Calculated properties

Compound; Space group; System; Theory; Remark; Result
lanthanum titanium boride LaTiB4; P6/mmm, no. 191; -; DFT-r2SCAN; -; "C_abs/V of a small sphere in water (400–700 nm) 14 μm²/μm³; C_abs/V of a small sphere in water (700–1350 nm) 5.0 μm²/μm³"
Rb2AuSbS4; Pbcm, no. 57; -; r2SCAN+rVV10; -; "C11 30.7 GPa; C12 9.2 GPa; C13 5.3 GPa; C22 50.1 GPa; C23 6.9 GPa; C33 42.3 GPa"
C23H38N2O; C2, no. 5; -; DFT-HSE06; -; computed band-gap energy 5.66 eV
CsCr(PO4)2; P-3, no. 147; -; DFT-HSE06; -; computed energy gap for one spin direction 3.92 eV
La4Ti5O2S12; Amm2, no. 38; -; DFT-r2SCAN; -; "electron effective mass along the a axis 2.0 m₀; electron m* (∥ b) 4.0 m₀; electron effective mass me* along the c direction 16 m₀"
francium sodium thulium chloride Fr2NaTmCl6; Fm-3m, no. 225; -; r2SCAN+rVV10; -; CBM effective mass 1.60 m₀
chromium manganese cobalt germanide CrMn4Co10Ge5; R-3m, no. 166; -; DFT-r2SCAN; -; density of states at the Fermi level 0.30 per eV per atom
RbKHgZnAs2; P3m1, no. 156; -; r2SCAN+rVV10; -; "mean atoms-in-molecules (AIM) basin volume for Rb 28.7 Å³; mean atoms-in-molecules (AIM) basin volume for K 21.6 Å³; mean atoms-in-molecules (AIM) basin volume for Hg 30.0 Å³; mean atoms-in-molecules (AIM) basin volume for Zn 21.8 Å³; mean atoms-in-molecules (AIM) basin volume for As 35.2 Å³"
La-Co-In compound La3Co3In; Cmcm, no. 63; -; DFT-r2SCAN; -; "per-atom electron population of the occupied La(5d) states 2.3; barycentre of the filled part of the La 5d band referenced to the Fermi energy -1.79 eV; per-atom electron population of the occupied La(4f) states 0.2; barycentre of the filled part of the La 4f band referenced to the Fermi energy -1.25 eV; per-atom electron population of the occupied Co(3d) states 7.8; barycentre of the filled part of the Co 3d band referenced to the Fermi energy -1.94 eV"
Cs2PtBr2Cl2; Pmm2, no. 25; -; r2SCAN+rVV10 shifted to the HSE06 gap; -; "E_onset (direct absorption, α = 1/μm) 4.68 eV; computed absorption edge offset above Eg 1.39 eV; E_onset (direct absorption, α = 10/μm) 5.18 eV; direct-transition absorption coefficient α(589 nm) 0.00 per μm; photovoltaic efficiency limit of a 0.5 μm film from direct optical transitions 0.1 %"
actinium gold iodide Ac4AuI5; C2/m, no. 12; -; r2SCAN+rVV10; -; computed band gap including spin-orbit coupling 0.00 eV
cadmium chromium selenide CdCr4Se8; F-43m, no. 216; -; DFT-r2SCAN; -; "ωp 0.87 eV; root-mean-square Fermi velocity 1.97 ×10⁵ m/s; ρλ 156 ×10⁻¹⁶ Ω m²; spin polarization of the current 59 %"
palladium bismuth telluride Pd2BiTe; Pbcm, no. 57; -; DFT-r2SCAN; -; density of states at the Fermi level 0.44 per eV per atom
calcium cobalt rhenium oxide Ca2CoReO6; P21/c, no. 14; -; r2SCAN+U; -; "per-atom electron population of the occupied Co(3d) states 7.2; mean energy of the filled cobalt 3d states measured from the valence band edge -4.10 eV; per-atom electron population of the occupied Re(5d) states 4.1; mean energy of the filled rhenium 5d states measured from the valence band edge -6.37 eV; per-atom electron population of the occupied O(2p) states 5.1; mean energy of the filled oxygen 2p states measured from the valence band edge -4.71 eV"
CaMnO(BO3); Pnma; -; r2SCAN+U; -; "C44 107 GPa; C55 61.9 GPa; C66 28.8 GPa"
cesium thallium vanadium iodide Cs2TlVI6; C2/m, no. 12; -; r2SCAN+U+rVV10; -; "per-atom electron population of the occupied Cs(5p) states 6.0; mean energy of the filled cesium 5p states measured from the valence band edge -7.51 eV; per-atom electron population of the occupied Tl(6s) states 1.9; mean energy of the filled thallium 6s states measured from the valence band edge -3.89 eV; per-atom electron population of the occupied Tl(6p) states 1.1; per-atom electron population of the occupied V(3d) states 3.5"
yttrium zirconium ruthenium boride YZrRu6B4; Pmmm, no. 47; -; DFT-r2SCAN; metallic, and in good metals electrons carry most of the heat; "B/G 2.24; longitudinal sound velocity 6.69 km/s; transverse elastic wave velocity vt 3.54 km/s; average sound velocity 3.95 km/s; Debye temperature θD 503 K; amorphous limit of the lattice thermal conductivity 1.4 W m-1 K-1"
C5H9N3O2; P21/c, no. 14; -; r2SCAN+rVV10; -; hole effective mass along a 22 m₀
aluminum tin bromide Al2SnBr8; C2/m, no. 12; 119Sn Mössbauer spectroscopy; r2SCAN+rVV10; -; "isomer shift at Sn nuclei (CaSnO3 or SnO2 standard) 4.27 mm/s; electric quadrupole splitting at the tin nucleus 0.26 mm/s; principal component of the electric field gradient at the tin site -3.03 ×10²¹ V/m²; EFG asymmetry (Sn) 0.41"
Sc-Rh-Al compound Sc2RhAl3; R-3m, no. 166; -; DFT-r2SCAN; -; atomic volume 17.1 Å3/atom
La2Pd2Zn; P4/mbm; -; DFT-r2SCAN; -; "bare conduction-electron plasma energy Ep 3.62 eV; lowest bare plasma energy over all polarisations 3.49 eV; position of the lowest plasmon resonance 11.07 eV; Q_LSP (−ε′/ε″) at 633 nm 0.48; solar absorptance of an opaque sample 40 %; visible light transmittance of a 10 nm film 34 %"
CrF3·9H2O; R3, no. 146; -; r2SCAN+U+rVV10; -; "E_VBM − E_VBM(opposite spin) 1.32 eV; absolute difference between majority- and minority-spin CBM energies 0.54 eV"
HoSnGe; Cmcm; -; DFT-r2SCAN; -; "principal component of the electric field gradient at the tin site -17.2 ×10²¹ V/m²; EFG asymmetry (Sn) 0.14; principal component of the electric field gradient at the germanium site -10.9 ×10²¹ V/m²; EFG asymmetry (Ge) 0.67; magnitude of the Ge quadrupole coupling constant 51.7 MHz; highest nuclear quadrupole resonance frequency of germanium 8.29 MHz"
Ti-Ag-Au compound Ti2AgAu; Pmma, no. 51; -; DFT-r2SCAN; -; "ε1 at 633 nm -6.6; imaginary dielectric function ε2(633 nm) 30"